KLiTe [P4/nmm], +2% biaxial strain in the (001) plane by PBEsol => calculated direct gap E_g,dir 2.458 eV